Within PBE0-D3(BJ)/SMD//B3LYP-D4, aqueous-phase scission of the indium–oxygen bond in In(OH)2(H2O)-OIn(OH)2(H2O) (a molecular model for In2O3) by HCl (1 M pre-complexed etchant, +3 explicit H2O, new metal-ligand bond forms first) (remark: this method missed its lab check; the change with temperature is unreliable; the metal has fewer neighbors than in many solids, so may react far more easily than its film; the metal may hold too few waters; ωB97M-V's barriers on metals are below measured ones; forms with a further bridge, which can be much lower, were left out) is found to have a log10 of the Eyring rate constant per bond (s⁻¹) at 80 °C and 1 M preassociated etchant of 8.5.
Within ωB97M-V/C-PCM//B3LYP-D4, the aqueous cleavage of the Si-N bond of Si(NH2)3-NHSi(OH)3 (a cluster model of silicon nitride) by HF (3 further explicit waters, etchant at 1 mol/L, associative path) (remark: this method missed its lab check; the change with temperature is unreliable; probably overstates the barrier, as another protonated group would leave first; ωB97M-V's Si-N barriers are far below those from measured etch rates) is found to have a log10 k (Eyring, per bond, k in s⁻¹, 80 °C, 1 M etchant) of 6.9.
Within LC-ωPBE-D3(BJ)/SMD//B3LYP-D4, the aqueous oxidation of the Si-H bond of Si(OH)-H on an edge of a ten-atom cage cut from silicon and capped with H, as on a (100) face (a cluster model of silicon) by HO2⁻ (stepwise oxidative pathway, 1 M etchant, 3 added explicit waters) (remark: this method missed its lab check; the change with temperature is unreliable) is found to have a log10 k (Eyring, per bond, k in s⁻¹, 80 °C, 1 M etchant) of 0.6.
aqueous-phase scission of the germanium–silicon bond in GeH(GeH3)(SiH3)-SiH3 (a molecular model for SiGe) by HF (3 extra explicit H2O, [etchant] = 1 M, direct route, no adduct) was studied in ωB97M-V/C-PCM//B3LYP-D4 (remark: this method missed its lab check; the change with temperature is unreliable; ωB97M-V's barriers for Ge and SiGe are far above those from measured etch rates), where its log10 k (Eyring, per bond, k in s⁻¹, 80 °C, 1 M etchant) equals -16.7.
Within ωB97M-V/C-PCM//B3LYP-D4, the reaction in water in which HF and H3O⁺ jointly split the Zr–N bond of a Zr(OH)3-NH2 cluster mimicking an oxidized zirconium nitride surface (1 M pre-complexed etchant, +3 explicit H2O, new metal-ligand bond forms first) (remark: this method missed its lab check; the change with temperature is unreliable; the metal has fewer neighbors than in many solids, so may react far more easily than its film; the metal may hold too few waters; ωB97M-V's barriers on metals are below measured ones) is found to have a log10 of the Eyring rate constant per bond (s⁻¹) at 80 °C and 1 M preassociated etchant of 4.8.
Within r²SCAN-D4/SMD//B3LYP-D4, the aqueous oxidation of the Si-H bond of Si(BH3⁻)(SiH3)(OH)-H (a cluster model of silicon with boron) by peracetic acid (3 additional explicit water molecules, 1 M etchant, single-step oxidation) (remark: this method missed its lab check; the change with temperature is unreliable; B3LYP-D4 and ωB97M-V disagree, so the saddle may be misplaced) is found to have a log10 k (Eyring, per bond, k in s⁻¹, 80 °C, 1 M etchant) of 4.6.
Within PBE0-D3(BJ)/SMD//B3LYP-D4, the aqueous cleavage of the Sn-O bond of Sn(OH)3-OGa(OH)2(H2O) (a cluster model of an oxide of In, Ga, Zn or Sn, such as IGZO or ITO) by acid hydrolysis with H3O⁺ (1 M etchant, +3 explicit H2O, hydrolytic cleavage) (remark: this method missed its lab check; the change with temperature is unreliable; the metal has fewer neighbors than in many solids, so may react far more easily than its film; the metal may hold too few waters; ωB97M-V's barriers on metals are below measured ones; forms with a further bridge, which can be much lower, were left out) is found to have a log10 k (Eyring, per bond, k in s⁻¹, 80 °C, 1 M etchant) of 7.8 and a log10 k (Eyring, per bond, k in s⁻¹, 160 °C, 1 M etchant) of 8.7.
Within ωB97M-V/C-PCM//B3LYP-D4, neutral aqueous hydrolysis of Ga(OH)2(H2O)–OGa(OH)2(H2O) (a cluster mimicking Ga2O3) at the Ga–O bond (hydrolysis in pure water, 3 additional explicit water molecules) (remark: this method missed its lab check; the change with temperature is unreliable; the metal has fewer neighbors than in many solids, so may react far more easily than its film; the metal may hold too few waters; ωB97M-V's barriers on metals are below measured ones; forms with a further bridge, which can be much lower, were left out) is found to have a log10 of the per-bond transition state theory rate in s⁻¹ at 80 °C in pure H2O of 8.8 and a log10 of the per-bond transition state theory rate in s⁻¹ at 160 °C in pure H2O of 7.8.
Within DLPNO-CCSD(T)/CBS//B3LYP-D4 plus ωB97M-V/SMD solvation, aqueous Si–H oxidation of Si(OH)F2-H with H2O2 as the oxidant (stepwise oxidative pathway, 1 M etchant, 3 added explicit waters) (remark: this method missed its lab check; the change with temperature is unreliable) is found to have a log10 k (Eyring, per bond, k in s⁻¹, 80 °C, 1 M etchant) of -3.5.
the aqueous cleavage of the Ge-Ge bond of GeH2F-GeH3 (a cluster model of germanium) by F⁻ (3 further explicit waters, etchant at 1 mol/L, direct path with no adduct) was studied in PBE0-D3(BJ)/SMD//B3LYP-D4 (remark: this method missed its lab check; the change with temperature is unreliable; ωB97M-V's barriers for Ge and SiGe are far above those from measured etch rates), where its log10 k (Eyring, per bond, k in s⁻¹, 80 °C, 1 M etchant) equals -7.8.
HF2⁻-mediated Si–Ge bond scission in the SiGe model cluster Si(OH)3-GeH3 in water (extra explicit waters: 3, etchant: 1 M, mechanism: associative) was studied in PBE0-D3(BJ)/SMD//B3LYP-D4 (remark: this method missed its lab check; the change with temperature is unreliable; ωB97M-V's barriers for Ge and SiGe are far above those from measured etch rates), where its log10 k (Eyring, per bond, k in s⁻¹, 80 °C, 1 M etchant) equals 4.3.
Within ωB97M-V/C-PCM//B3LYP-D4, NH3-mediated Si–N bond cleavage in the Si(OH)3-N(SiH3)2 cluster model of SiN_x in water (extra explicit waters: 3, etchant: 1 M, mechanism: associative) (remark: this method missed its lab check; the change with temperature is unreliable; ωB97M-V's Si-N barriers are far below those from measured etch rates) is found to have a log10 k (Eyring, per bond, k in s⁻¹, 80 °C, 1 M etchant) of -5.7.
the oxidation of the Si–Si bond in the silicon cluster model Si(OH)3-SiH2OH by HO2⁻ in aqueous solution (stepwise oxidative pathway, 1 M etchant, 3 added explicit waters) was studied in DLPNO-CCSD(T)/CBS//B3LYP-D4 plus ωB97M-V/SMD solvation (remark: this method missed its lab check; the change with temperature is unreliable; rough, as its top isn't a saddle), where its log10 k (Eyring, per bond, k in s⁻¹, 80 °C, 1 M etchant) equals 8.5.
H3PO4-mediated Si–N bond cleavage in the Si(OH)3-NH2 cluster model of SiN_x in water (extra explicit waters: 3, etchant: 1 M, mechanism: associative) was studied in DLPNO-CCSD(T)/CBS//B3LYP-D4 plus ωB97M-V/SMD solvation (remark: this method missed its lab check; the change with temperature is unreliable; ωB97M-V's Si-N barriers are far below those from measured etch rates), where its log10 k (Eyring, per bond, k in s⁻¹, 80 °C, 1 M etchant) equals 8.6 and its log10 k (Eyring, per bond, k in s⁻¹, 160 °C, 1 M etchant) equals 8.4.
Within PBE0-D3(BJ)/SMD//B3LYP-D4, the aqueous oxidation of the Ge-Ge bond of Ge(GeH3)(SiH3)(OH)-GeH3 (a cluster model of SiGe) by HO2⁻ (3 further explicit waters, etchant at 1 mol/L, one-step oxidation) (remark: this method missed its lab check; the change with temperature is unreliable; ωB97M-V's barriers for Ge and SiGe are far above those from measured etch rates) is found to have a log10 k (Eyring, per bond, k in s⁻¹, 80 °C, 1 M etchant) of 0.9.
Si–O bond cleavage in SiF3-OSi(OH)3 (SiO2 cluster model) by HF with H3PO4 in aqueous solution (1 M pre-complexed etchant, +3 explicit H2O, associative route) was studied in r²SCAN-D4/SMD//B3LYP-D4 (remark: this method missed its lab check; the change with temperature is unreliable), where its log10 of the Eyring rate constant per bond (s⁻¹) at 80 °C and 1 M preassociated etchant equals 7.1 and its log10 of the Eyring rate constant per bond (s⁻¹) at 160 °C and 1 M preassociated etchant equals 5.9.
silicon–hydrogen bond cleavage by the HF2⁻ ion in water for silicon modeled as a Si(SiH3)3-H cluster (extra explicit waters: 3, etchant: 1 M, mechanism: associative) was studied in DLPNO-CCSD(T)/CBS//B3LYP-D4 plus ωB97M-V/SMD solvation (remark: this method missed its lab check; the change with temperature is unreliable), where its log10 k (Eyring, per bond, k in s⁻¹, 80 °C, 1 M etchant) equals -2.4.
Within r²SCAN-D4/SMD//B3LYP-D4, the aqueous cleavage of the Si-N bond of Si(OH)2-NH in the ring Si(OH)2NH(SiH2NH)3 (a cluster model of silicon nitride) by water (extra explicit H2O: 3, medium: pure water, mechanism: associative) (remark: this method missed its lab check; the change with temperature is unreliable; a lower path may exist; ωB97M-V's Si-N barriers are far below those from measured etch rates) is found to have a log10 of the per-bond transition state theory rate in s⁻¹ at 80 °C in pure H2O of 0.8 and a log10 of the per-bond transition state theory rate in s⁻¹ at 160 °C in pure H2O of 1.0.
Within PBE0-D3(BJ)/SMD//B3LYP-D4, the aqueous-phase reaction of H2O2 with the yttrium silicate model cluster Y(OH)2(H2O)–OSi(OH)3 that breaks the Y–O bond but preserves the O–O bond (3 extra explicit H2O, [etchant] = 1 M, incoming ligand coordinates to the metal first) (remark: this method missed its lab check; the change with temperature is unreliable; the metal has fewer neighbors than in many solids, so may react far more easily than its film; the metal may hold too few waters; ωB97M-V's barriers on metals are below measured ones; forms with a further bridge, which can be much lower, were left out) is found to have a log10 k (Eyring, per bond, k in s⁻¹, 80 °C, 1 M etchant) of 5.7.
the aqueous cleavage of the Si-N bond of Si(NH2)2-NH in the ring Si(NH2)2NH(SiH2NH) (a cluster model of silicon nitride) by HF with H3O⁺ (1 M pre-complexed etchant, +3 explicit H2O, associative route) was studied in LC-ωPBE-D3(BJ)/SMD//B3LYP-D4 (remark: this method missed its lab check; the change with temperature is unreliable; ωB97M-V's Si-N barriers are far below those from measured etch rates), where its log10 of the Eyring rate constant per bond (s⁻¹) at 80 °C and 1 M preassociated etchant equals 10.5.
Within ωB97M-V/C-PCM//B3LYP-D4, the aqueous reaction between HF and SiCl3-Cl that breaks the Si–Cl bond (extra explicit waters: 3, etchant: 1 M, mechanism: associative) (remark: this method missed its lab check; the change with temperature is unreliable) is found to have a log10 k (Eyring, per bond, k in s⁻¹, 80 °C, 1 M etchant) of 1.5.
Within ωB97M-V/C-PCM//B3LYP-D4, Ge–H bond oxidation in GeH(GeH3)2-H (germanium cluster model) by aqueous H2O2 (4 additional explicit water molecules, 1 M etchant, single-step oxidation) (remark: this method missed its lab check; the change with temperature is unreliable; B3LYP-D4 and ωB97M-V disagree, so the saddle may be misplaced; probably too high, as this functional overestimates saddles with a long O-O bond; ωB97M-V's barriers for Ge and SiGe are far above those from measured etch rates) is found to have a log10 k (Eyring, per bond, k in s⁻¹, 80 °C, 1 M etchant) of -12.9.
H2SO4-induced Si–O bond scission in Si(CH3)3–OSiH3 (low-k OSG cluster model) in water (3 additional explicit water molecules, 1 M preassociated etchant, direct pathway without adduct formation) was studied in ωB97M-V/C-PCM//B3LYP-D4 (remark: this method missed its lab check; the change with temperature is unreliable), where its log10 of the Eyring rate constant per bond (s⁻¹) at 80 °C and 1 M preassociated etchant equals -1.1 and its log10 of the Eyring rate constant per bond (s⁻¹) at 160 °C and 1 M preassociated etchant equals 0.0.
the aqueous cleavage of the Si-Si bond of SiH(GeH3)2-SiH3 (a cluster model of SiGe) by HF (3 further explicit waters, etchant at 1 mol/L, direct path with no adduct) was studied in ωB97M-V/C-PCM//B3LYP-D4 (remark: this method missed its lab check; the change with temperature is unreliable), where its log10 k (Eyring, per bond, k in s⁻¹, 80 °C, 1 M etchant) equals -7.9.
OH⁻-mediated In–Sb bond scission in the InSb model cluster InCl2(H2O)-SbH2 in water (1 M etchant, +3 explicit H2O, hydrolytic cleavage) was studied in r²SCAN-D4/SMD//B3LYP-D4 (remark: this method missed its lab check; the change with temperature is unreliable; the metal has fewer neighbors than in many solids, so may react far more easily than its film; the metal may hold too few waters; ωB97M-V's barriers on metals are below measured ones), where its log10 k (Eyring, per bond, k in s⁻¹, 80 °C, 1 M etchant) equals -3.8.
OH⁻-mediated Si–O bond scission in the SiO2 model cluster Si(OH)2F-OSiH3 in water (1 further explicit water, etchant at 1 mol/L, associative path) was studied in LC-ωPBE-D3(BJ)/SMD//B3LYP-D4 (remark: this method missed its lab check; the change with temperature is unreliable; with so few waters the separated reactants lie too high, so the etchant seems too reactive), where its log10 k (Eyring, per bond, k in s⁻¹, 80 °C, 1 M etchant) equals 5.3.
Within r²SCAN-D4/SMD//B3LYP-D4, the aqueous cleavage of the Ta-O bond of TaO(OH)2-OTaO(OH)2 (a cluster model of Ta2O5) by acid hydrolysis with H3O⁺ (2 further explicit waters, etchant at 1 mol/L, hydrolysis) (remark: this method missed its lab check; the change with temperature is unreliable; the metal has fewer neighbors than in many solids, so may react far more easily than its film; the metal may hold too few waters; ωB97M-V's barriers on metals are below measured ones; forms with a further bridge, which can be much lower, were left out) is found to have a log10 k (Eyring, per bond, k in s⁻¹, 80 °C, 1 M etchant) of 3.0 and a log10 k (Eyring, per bond, k in s⁻¹, 160 °C, 1 M etchant) of 4.7.
Within PBE0-D3(BJ)/SMD//B3LYP-D4, the H3PO4-facilitated splitting of the Si–N linkage of Si(NH2)3-NHSiH3 (a molecular model of silicon nitride) by water in aqueous media (extra explicit waters: 3, etchant: 1 M, mechanism: associative) (remark: this method missed its lab check; the change with temperature is unreliable; probably overstates the barrier, as another protonated group would leave first; ωB97M-V's Si-N barriers are far below those from measured etch rates) is found to have a log10 k (Eyring, per bond, k in s⁻¹, 80 °C, 1 M etchant) of 1.4 and a log10 k (Eyring, per bond, k in s⁻¹, 160 °C, 1 M etchant) of 3.7.
Within PBE0-D3(BJ)/SMD//B3LYP-D4, the aqueous oxidation of the Si-C bond of Si(OH)3-CH2SiH3 (a cluster model of SiC or SiCO) by H2SO5 (3 additional explicit water molecules, 1 M preassociated etchant, stepwise oxidation) (remark: this method missed its lab check; the change with temperature is unreliable) is found to have a log10 of the Eyring rate constant per bond (s⁻¹) at 80 °C and 1 M preassociated etchant of -7.5 and a log10 of the Eyring rate constant per bond (s⁻¹) at 130 °C and 1 M preassociated etchant of -6.2.
Within DLPNO-CCSD(T)/CBS//B3LYP-D4 plus ωB97M-V/SMD solvation, the breaking of the silicon-silicon bond in Si(OH)2F-SiH3 (a molecular model of silicon) by HF under aqueous conditions (extra explicit waters: 3, etchant: 1 M, mechanism: associative) (remark: this method missed its lab check; the change with temperature is unreliable) is found to have a log10 k (Eyring, per bond, k in s⁻¹, 80 °C, 1 M etchant) of -2.3.
the aqueous cleavage of the Ga-As bond of Ga(OH)2(H2O)-AsH2 (a cluster model of GaAs) by OH⁻ (1 further explicit water, etchant at 1 mol/L, hydrolysis) was studied in PBE0-D3(BJ)/SMD//B3LYP-D4 (remark: this method missed its lab check; the change with temperature is unreliable; the metal has fewer neighbors than in many solids, so may react far more easily than its film; the metal may hold too few waters; with so few waters the separated reactants lie too high, so the etchant seems too reactive; ωB97M-V's barriers on metals are below measured ones), where its log10 k (Eyring, per bond, k in s⁻¹, 80 °C, 1 M etchant) equals -1.1.
aqueous-phase scission of the silicon–oxygen bond in Si(OSiH3)(OH)2-OSiH3 (a molecular model for SiO2) by HF (1 further explicit water, etchant at 1 mol/L, associative path) was studied in r²SCAN-D4/SMD//B3LYP-D4 (remark: this method missed its lab check; the change with temperature is unreliable), where its log10 k (Eyring, per bond, k in s⁻¹, 80 °C, 1 M etchant) equals 1.0.